Calculated properties

Formula & Symmetry & Case & Theory & Remark & Result \\
\hline
α-quartz GeO$_{2}$ & P3$_{1}$21, #152 & interstitial Mo diffusion, path: the lowest for long-range travel along one line, charge +2 & DFT-HSE06 & a rival form or path lies close; not checked against measurements & migration volume (positive if pressure raises the barrier) -7.0 Å³ \\
gas-phase ion-pair formation e⁻ + S(OtBu)2 → S(OtBu)⁻ + OtBu⁺ (rearranged) + e⁻ & - & - & PBE0-D3(BJ)//ωB97X-D3(BJ) & not checked against measurements & thermodynamic threshold (T = 0 K) 7.05 eV \\
monoclinic HfO$_{2}$ & P2$_{1}$/c, #14 & W–Sn defect pair (WHf–SnHf), charge +2, atom: O with 1 W at 2.04 Å, 1 Sn at 2.09 Å and 1 Hf at 2.14 Å, 2.0 Å from the defect & PBEsol ΔSCF on r²SCAN geometries & such values missed their lab check & O 1s BE shift referenced to the same crystallographic site in the pristine host 0.88 eV; O 1s core-level binding energy shift relative to the average over O sites in the perfect crystal 0.64 eV \\
dissociation of adsorbed (CH3)2NNH2 into adsorbed CH3N(CH2)NH2 and H on Br-precovered Mo(110) (5.3 Br atoms per nm²) & - & A = 1.12 nm² & RPBE//rev-vdW-DF2 & the reactant is unbound in this method, so this means little & reaction barrier measured from the adsorbed reactant 0.66 eV \\
homogeneous gas reaction Zn(C$_{2}$H$_{5}$)$_{2}$ + NH$_{2}$ → Zn(CH$_{3}$CH)(C$_{2}$H$_{5}$) + NH$_{3}$ (abstraction route) & - & - & ωB97M-V//ωB97X-D3(BJ) & - & enthalpy of reaction at 298 K -50.9 kJ mol⁻¹; ΔG$_{r}$ at 1 bar and 100 °C -56.3 kJ mol⁻¹; ΔG$_{r}$ at 1 bar and 200 °C -57.6 kJ mol⁻¹; ΔG$_{r}$ at 1 bar and 300 °C -59.0 kJ mol⁻¹; ΔG$_{r}$ at 1 bar and 400 °C -60.3 kJ mol⁻¹ \\
a-InGaZnO (In:Ga:Zn = 2:3:1) with one O atom replaced by F & - & O site coordinated by one Ga (1.91 Å), two Zn (1.95, 1.98 Å) and one In (2.20 Å) in the pristine host, Fermi level at CBM, relative to ½F$_{2}$ and ½O$_{2}$ & HSE06 (relaxed in HSE06) & a learned potential made the glass; not checked against measurements; one site in one model; a lower form of another sort isn't counted & formation energy at charge +1 -0.35 eV \\
Si on Hf's site near the interface of amorphous HfO2 on amorphous InGaZn4O7 & - & 1.2 Å into the amorphous HfO2 from interface 1, at a site bonded to 5 O, Fermi level at the VBM of amorphous InGaZn4O7, against Si and hcp Hf & HISS & one site in one model; includes a wider rearrangement of the stack; a hybrid's energy for a metal is a doubtful reference; not checked against measurements & formation energy of the defect with charge q = 0 1.74 eV \\
Cu & Fm-3m & ordered alloy with Sc on 1 of 16 Cu sites, neutral Cu15Sc cell of symmetry Im-3m, in tension along [110], other stresses relaxed & DFT-r2SCAN & - & energy relative to the unstrained structure at 7.5% tensile strain 15.6 meV atom⁻¹; energy relative to the unstrained structure at 10% tensile strain 21.6 meV atom⁻¹ \\
clean Ni(111) & - & ordered monolayer of the thiol C8H18S (R-SH → RS* + ½ H2, R = octyl), coverage 5.5 molecules nm⁻², 2 per surface cell & rev-vdW-DF2 & this kind of calculation missed its lab check & monolayer thickness (top atom of the uncoated surface to top atom of the molecules, excluding H) 11.4 angstrom \\
the reaction CH3NHCH2CH2N(CH3)CH3* → CH3N(CH3)CH2CH2NCH3* + H* on Al-terminated Ni2Al3(10-11) & - & - & r²SCAN+rVV10//rev-vdW-DF2 & the same calculation in rev-vdW-DF2 missed its lab check & reaction barrier measured from the adsorbed reactant 0.78 eV; energy of the activated complex relative to the reactant in the gas phase -1.22 eV \\
InN(0001):H & - & reaction In(CH3)3(g) + H* → In(CH3)2* + CH4(g) (exchange with a surface group; the molecule's C atom bonds to the surface group's H atom, and the rest of the molecule stays on the surface) at a surface In atom, θ(H) = 3/4, in-plane cell area 1.30 nm² & RPBE//r²SCAN+rVV10 & not checked against measurements; a carrier lies partly on the slab's underside; other bonds change too; the product isn't quite the equation's & reverse activation energy from the adsorbed products 1.77 eV \\
gaseous ZrOF2 & - & name: difluorooxozirconium & binary-encounter-Bethe (BEB) theory on Hartree-Fock orbitals with an ωB97M-V threshold & not checked against measurements & Maxwellian electron-impact ionization rate coefficient at T$_{e}$ = 2 eV 6.1e-17 m³/s; Maxwellian electron-impact ionization rate coefficient at T$_{e}$ = 3 eV 6.7e-16 m³/s; Maxwellian electron-impact ionization rate coefficient at T$_{e}$ = 5 eV 5.6e-15 m³/s \\
β-Ga$_{2}$O$_{3}$ & - & vacancy–Al defect pair (VO–AlGa), mean bond lengths 1.91 Å to the 3 Ga neighbours of the O site and 2.00 Å to the 6 O neighbours of the Ga site, net magnetization 1 μB at charge +1 and 0 μB at charge 0, metastable configuration of charge 0 & HSE06 + one-dimensional multiphonon theory & one charge is never the lowest (negative U); the pair isn't bound at some charges; near or past the s-wave limit, so it only shows fast capture; such values missed their lab check badly, and real capture can be far faster & direct non-radiative multiphonon capture cross-section for electrons at 300 K, defect initially in charge state +1 3.4e-12 cm²; direct non-radiative multiphonon capture cross-section for electrons at 150 K, defect initially in charge state +1 6.8e-12 cm²; direct non-radiative multiphonon capture cross-section for electrons at 450 K, defect initially in charge state +1 2.2e-12 cm²; electron trapping coefficient at 300 K via direct multiphonon emission, trap charge state +1 prior to capture 7.6e-05 cm³/s; E$_{a}$ of the electron capture cross section around 300 K, defect initially in charge state +1 -0.03 eV \\
sphalerite-type ZnO with Li and Y occupying 16.7% and 16.7% of the cation sublattice, respectively & - & cell and ions relaxed to zero stress, single Zn$_{32}$Li$_{8}$Y$_{8}$O$_{48}$ SQS cell & DFT-r2SCAN & not checked against measurements & cell parameter a 4.621 angstrom \\
monoclinic ZrO2 & P21/c & Cl on O's site next to interstitial F, charge -1, spin 1/2, on the O site with 3 Zr at a mean 2.09 Å, about C1 symmetry, nucleus: Cl with 4 Zr at 2.48 to 2.85 Å, 5 O at 2.54 to 2.82 Å and 1 F at 2.55 Å, part of the defect, 2.48 Å from the atom with the most spin & r²SCAN on HSE06 geometries & - & net unpaired spin inside the atomic Voronoi polyhedron 0.015 electrons \\
a-InZnO (In:Zn = 1:2) & - & O atom (bonded to 2 In and 1 Zn; 3.71 Å from the defect) at an O vacancy holding one H (charge -1; as H on metal; the missing O was bonded to 1 In and 3 Zn; nearest metals Zn at 1.9 Å, Zn at 2.1 Å, In at 2.3 Å, Zn at 2.4 Å and Zn at 2.8 Å) & HSE06 on r²SCAN geometries & such values missed their lab check; a learned potential made the glass; it may ionize in a larger cell; metals trap two of the electrons, and in HSE06 such forms are almost never as stable as charge +1 & electric quadrupole coupling constant C_Q of the O-17 nucleus 3.75 MHz \\
an O vacancy near the interface of SiO2 on Si3N4 (model 2) & - & 5.4 Å into the amorphous SiO2 from interface 1, at a site bonded to 2 Si & DFT-r2SCAN & one site in one model; a metastable level in HSE06; the carrier is trapped on other atoms nearby; its rebonding leaves an atom further out short of a bond; the same calculation in HSE06 missed its lab check & ε(+2/+1) − E$_{VBM}$, a-Si$_{3}$N$_{4}$ 0.09 eV \\
reaction cyclo[CCCCHCH]* → CCHCHCC* on Al-terminated D023-ZrAl3(110) & - & - & RPBE//rev-vdW-DF2 & not checked against measurements & reaction energy relative to isolated adsorbed species, without coadsorbate interactions 0.30 eV \\
amorphous Ru36Al54C10 & - & melt-quenched & DFT-PBEsol & some light atoms bonded to each other; not fully relaxed; a learned potential made the glass & typical spacing between each carbon atom and the closest other carbon atom 3.18 angstrom; typical separation between each C atom and its closest Ru atom 1.98 angstrom; typical separation between each C atom and its closest Al atom 2.12 angstrom; typical spacing between each ruthenium atom and the closest other ruthenium atom 2.83 angstrom; typical separation between each Ru atom and its closest Al atom 2.47 angstrom; typical spacing between each aluminum atom and the closest other aluminum atom 2.64 angstrom \\
reaction Ni(dmap)2(g) → Ni(s) + 3 C(s) + CO2(g) + N2(g) + 6 CH4(g) & - & dmap: 1-dimethylamino-2-propoxide & rev-vdW-DF2 & this method missed its lab check, putting depositions too far uphill & ΔE$_{rxn}$ (electronic) -3.19 eV; reaction free energy at 200 °C with each gas at 1 bar -8.85 eV; reaction free energy at 300 °C with each gas at 1 bar -9.89 eV; reaction free energy at 400 °C with each gas at 1 bar -10.92 eV \\
Ru hopping along the Cu/TiN coincidence interface (Cu(111) ∥ TiN(111), Ti-terminated) & - & coincidence-site match of 4:3 surface cells, θ = 30°, TiN strain -2.4%, -2.4% & RPBE & the same calculation in r2SCAN missed its lab check; an idealized interface; may depend on the cell's width & segregation energy, E$_{seg}$, with respect to the most stable bulk site in Cu (negative for attraction) -0.90 eV \\
missing C atom near the SiO$_{2}$/4H-SiC(11$\bar{2}$0) interface & - & 4H-SiC side of interface 1, depth 2.3 Å, site with 4 Si neighbors & TASK & one site in one model; the carrier is trapped on other atoms nearby; involves a charge that breaks a bond of the interface's own; the same calculation in HSE06 missed its lab check & E$_{t}$ − E$_{v}$ (+1/0), 4H-SiC 0.94 eV; E$_{t}$ − E$_{v}$ (0/-1), 4H-SiC 2.12 eV \\
AlMe2(OiPr) adsorbed on bare wurtzite ZnO(10-10) & - & coverage 0.75 × 10¹⁴ cm⁻², molecular state & rev-vdW-DF2//r²SCAN+rVV10 & not checked against measurements; counts from the monomer, though the vapour can be largely dimers & adsorption energy (negative if bound) -2.80 eV \\
anatase TiO$_{2}$ supercell of 16 formula units with 1 Mg and 2 Sb substituting for Ti & - & lowest-energy configuration found, relaxed to zero stress, space group C2, parent anatase axes with a ≤ b, single domain at 0 K and constant strain & DFT-PBEsol & the same calculation in r2SCAN+rVV10 missed its lab check & ε$_{r}$ along b between E = −1 and +1 MV/cm 49.3; induced polarization ΔP$_{b}$ at 1 MV/cm (E ∥ b, polarity with the weaker response) 4.26 μC/cm2; ESD at 1 MV/cm along b (stiffer bias polarity) 2.10 J/cm³; induced polarization ΔP at E = 1 MV/cm in the more polarizable sense of b 4.29 μC/cm2; charged energy density for a b-axis field of 1 MV/cm with the dielectrically softer polarity 2.12 J/cm³ \\
amorphous In-Zn oxide (In:Zn = 2:1) & - & H atom (neighbours In at 1.87 Å (which has 5 O), In at 1.99 Å (5 O); nearest O at 2.45 and 2.66 Å) at an O vacancy holding one H (charge +1; as H on metal; the missing O was bonded to 4 In; nearest metals In at 1.9 Å, In at 2.1 Å, In at 2.4 Å, In at 2.6 Å and In at 3.3 Å) & LAK on r²SCAN geometries & such values missed their lab check, which had only other elements; a learned potential made the glass & ²H QCC (C_Q) 0.060 MHz; quadrupolar asymmetry 0.13 \\
GaN & P6$_{3}$mc, #186 & cleavage along a (10$\bar{1}$0) plane decorated with H interstitials, WZ phase, H coverage of the plane 3.02 nm⁻² = 1 per 2 primitive surface cells, cell charge q = 0, interlayer distance at the cut 1.84 Å, both surfaces Ga–N terminated & DFT-r2SCAN & not checked against measurements & W$_{sep}$(with H) − W$_{sep}$(pure) per H atom for rigid cleavage -3.34 eV; maximum traction under rigid separation 27.7 GPa; relative change in maximum cleavage stress compared with the pristine crystal -25.9 % \\
RhAl & Pm$\bar{3}$m, #221 & Ni diffusing by the vacancy mechanism, substituting for Rh, as a complex with a vacant Rh site & RPBE on r²SCAN geometries & not checked against measurements & impurity–vacancy binding energy (positive if attractive) 0.11 eV \\
F on O's site in amorphous Ga-Zn oxide (Ga:Zn = 1:5) & - & - & DFT-r2SCAN & a learned potential made the glass; not checked against measurements & standard deviation over sites of the Fermi level, counted upwards from the conduction band minimum, at which the ion takes two electrons and parts into a neutral O vacancy and a distant ion (charge +1) 0.19 eV \\
oxygen interstitial near the heterointerface of an amorphous HfO$_{2}$ film on amorphous Al$_{2}$O$_{3}$ & - & d = 0.9 Å from interface 2 into a-Al$_{2}$O$_{3}$, bonding: 2 O (q = +2), 2 Al + 2 Hf (q = -2) & HISS & one site in one model; the defect moves or rebonds away from this site; not converged with the cell's size; its depth differs with its charge; the same calculation in HSE06 missed its lab check & ε(+2/0) − E$_{VBM}$, a-HfO$_{2}$ 1.20 eV \\
a Ga dangling bond (backed by three N) with added OH near the interface of SiO2 on the polar faces of GaN & - & 0.6 Å into the GaN from interface 1, the Ga face, (0001), of GaN against SiO2 & DFT-HSE06 & one site in one model; the passivant also bonds to other atoms; this method missed its lab check & isotropic N-14 hyperfine coupling constant of the atom with the largest spin density, charge state +1 31.0 MHz \\
4H-SiC & P6$_{3}$mc, #186 & Ge–B defect pair (GeSi–BSi), 4H polytype, charge 0, spin 1/2, on the hexagonal site of Si and the hexagonal site of Si, about C1 symmetry, nucleus: Si with 4 C at 1.86 to 1.89 Å, 1.86 Å from the atom with the most spin, the higher in isotropic coupling's size of 2 such & r²SCAN on HSE06 geometries & the isotropic part lacks core polarization & isotropic hyperfine interaction with the ²⁹Si nucleus 25.9 MHz; A$_{dip}$(²⁹Si) (A∥ = A$_{iso}$ + 2A_dip) 0.62 MHz \\
Au_1 on Ru(10$\bar{1}$0) & - & - & RPBE & the same calculation in r2SCAN+rVV10 missed its lab check on metal adatoms; the program warned about an electronic state; the slab's magnetism may be an artefact & E$_{ads}$ (vs. isolated atom, negative = bound) -2.917 eV \\